Computed values

At the r2SCAN on r2SCAN+rVV10 geometries level, a surface Ir atom (bonded to 9 Ir, and to N of the adsorbate; 1.1 Å below the adsorbate-free surface's top heavy atom) beside intact adsorbed NMe3 on Ir(111), with a quarter layer of O in fcc hollows (2×2) (coverage 0.98 per nm²) shows a Bader charge of Ir (ground state) of 0.11 e and a Bader charge of Ir (with the core hole, counting its charge) of -0.06 e.